DFT results

CsBaBi in P4/nmm, no. 129
functional: HSE06
calculated least direct gap: 1.16 eV